Formula	Symmetry	System	Theory	ΔE_ads(CO) at the HSE06 level [eV]
orthorhombic Ag₂BaTe₂(210)	#62	-	the study of adsorption in HSE06 (starting from r²SCAN's structures)	-0.25
orthorhombic TiZr₂N(103)	#71	-	the study of adsorption in HSE06 (starting from r²SCAN's structures)	-4.061
epsilon-VO₅P(010)	#9	-	the study of adsorption in HSE06 (starting from r²SCAN's structures)	-0.75
orthorhombic AlNaK₂P₂(010)	#72	-	the study of adsorption in HSE06 (starting from r²SCAN's structures)	-0.15
Bi4HgSe7	C2/m	(20-3) surface	the study of adsorption in HSE06 (starting from r²SCAN+rVV10's structures)	-0.09
Cu2HgGeSeS3	Cm	(010) surface	the study of adsorption in HSE06 (starting from r²SCAN's structures)	-0.60
orthorhombic WNb(111)	#65	-	the study of adsorption in HSE06 (starting from r²SCAN's structures)	-2.568
chalcopyrite GaLiTe₂(110)	#122	-	the study of adsorption in HSE06 (starting from r²SCAN's structures)	-0.30
CaBi2Te4	R-3m	(0001) surface	the study of adsorption in HSE06 (starting from r²SCAN+rVV10's structures)	0.00
ScZr4N5	I4/m	(001) surface	the study of adsorption in HSE06 (starting from r²SCAN's structures)	-0.746
tetragonal NbP(112)	#109	slab: large	the study of adsorption in HSE06 (starting from r²SCAN+rVV10's structures)	-1.82
monoclinic Zr₆CN₅(131)	#12	-	the study of adsorption in HSE06 (starting from r²SCAN's structures)	-0.876
tetragonal GaZn₂CuTe₄(102)	#121	-	the study of adsorption in HSE06 (starting from r²SCAN's structures)	-0.51
hexagonal Au₆Rb₄Se₃S₂(101̄2)	#190	slab: large	the study of adsorption in HSE06 (starting from r²SCAN+rVV10's structures)	-0.09
monoclinic GdK₃Br₆(101̄)	#5	-	the study of adsorption in HSE06 (starting from r²SCAN+rVV10's structures)	-0.386
monoclinic Hf₄C₃(241̄)	#15	-	the study of adsorption in HSE06 (starting from r²SCAN's structures)	-3.755